formula, symmetry, system, functional, remark, result
the reaction CH3O* → HCHO* + H* on Al/Ir-terminated IrAl(110), -, -, harmonic transition-state theory on optB88-vdW//rev-vdW-DF2, the same calculation in rev-vdW-DF2 missed its lab check on barriers, "200 °C forward rate constant, log10(k/s⁻¹) 2.2; 300 °C forward rate constant, log10(k/s⁻¹) 4.0; 400 °C forward rate constant, log10(k/s⁻¹) 5.2; common logarithm of the rate constant of the back reaction in s⁻¹ per site, at 300 °C and unit coverages 4.6"
Ga(iPr)3 adsorbed on bare Cu(111), -, "coverage 0.67 per nm², reacted: split into GaC6H14 (on Cu) and C3H7 (on Cu), 1 Ga-C bond opened", vdW-DF2, the same calculation in r2SCAN+rVV10 missed its lab check; other products may be lower, reactive adsorption energy E_ads vs. gas-phase adsorbate (more negative = stronger binding) -0.72 eV
amorphous In-Zn-O with In:Zn = 1:2, -, "Zn atom (bonded to 4 O at 1.95 to 2.03 Å), defect-free, melt-quenched sample 2", DFT-r2SCAN, such values missed their lab check; a learned potential made the glass, ⁶⁷Zn quadrupole coupling constant (C_Q) 17.9 MHz; η (EFG) 0.83
CH2CHCH adsorbed on Pt(111), -, -, r²SCAN+rVV10//rev-vdW-DF2, the same calculation in rev-vdW-DF2 missed its lab check, reaction energy of formation from gaseous CH₄ and gaseous H₂ 2.31 eV
amorphous InGaZnO₄, -, "In atom (bonded to 6 O; 3.36 Å from the defect) at an O vacancy holding two H (charge 0; as two H on metals; the missing O was bonded to 3 In and 1 Ga; nearest metals Ga at 1.7 Å, In at 2.1 Å, In at 2.3 Å, In at 2.6 Å and Zn at 3.4 Å)", DFT-r2SCAN, "such values missed their lab check, which had only other elements; a learned potential made the glass", C_Q(¹¹⁵In) 244 MHz; η (EFG) 0.84
bare Mo(110), -, "F atom (bonded to C, and to Mo of the surface; F-C 1.54 Å, F-surface Mo 2.28 Å) of intact adsorbed hexafluorobutadiene, coverage 0.89 per nm²", RPBE ΔSCF on r²SCAN+rVV10 geometries, "its lab check passed, but had no case like this; at best metastable, as a reacted form is lower", F 1s core-electron binding energy (CEBE) from E_F on a scale anchored to one measured line 684.75 eV
orthorhombic NaPd₃Si₂, Imm2, r2SCAN-optimized geometry with lattice parameters c < a < b, DFT-r2SCAN, -, Fermi velocity averaged over the Fermi surface 5.72 ×10⁵ m/s
*SiHOC(CF₃)(CHC(CF₃)(O)) dissociation to *hfac + *SiH on Rh(111), -, hfac: hexafluoroacetylacetonate, RPBE//rev-vdW-DF2, not checked against measurements, reaction energy at infinite separation of the adsorbed species 0.21 eV
SrZrO₃ in its perovskite form, -, "monodomain P1̄ phase under 0% (110) epitaxial strain, pseudocubic axes chosen so that a ≤ b, 0 K, lattice vectors fixed", DFT-PBEsol, not checked against measurements, cross-plane relative permittivity ε_r from the D–E chord between ±1 MV/cm 38.0; induced OOP polarization at a bias field of 1 MV/cm 3.28 μC/cm2; electrostatic energy density stored at 1 MV/cm along the film normal 1.63 J/cm³
gas-phase dissociative ionization e⁻ + nacnac → CH3NC(CH3)CHC(CH3)N + CH3⁺ + 2 e⁻, -, "parent molecule: the neutral radical of the N,N'-dimethyl-2,4-pentanediiminato ligand", PBE0-D3(BJ)//ωB97X-D3(BJ), not checked against measurements, thermochemical threshold at 0 K 12.97 eV
Al(acac)Cl adsorbed on Al/Rh-terminated RhAl(110), -, acac: acetylacetonate, rev-vdW-DF2, this method missed its lab check, "formation energy with Al(s), CH₄(g), H₂O(g), HCl(g) and H₂(g) as reference species 0.46 eV"
aluminum–gold neutral-atom pair in isolation, -, putative electronic ground state, scalar-relativistic r²SCAN, -, HOMO level at 1.2 Å separation -4.06 eV; HOMO level at 1.3 Å separation -4.32 eV; HOMO level at 1.4 Å separation -4.46 eV; HOMO level at 1.5 Å separation -4.58 eV; HOMO level at 1.6 Å separation -4.70 eV; HOMO level at 1.8 Å separation -4.91 eV